Simulation summary

formula & space group & method & result \\
\hline
La3Pd2Al9 & Immm & DFT-r2SCAN & formation enthalpy -0.6 eV/atom \\
spinel Rh2MnO4 & - & DFT-HSE06 & calculated energy gap 2.7 eV \\
cubic MgSc3O & Pm-3m, No. 221 & r²SCAN+rVV10 & net spin moment 0.0 Bohr magnetons per atom \\
hexagonal TaYB4 & P6/mmm, No. 191 & DFT-r2SCAN & formation enthalpy -0.8 eV/atom \\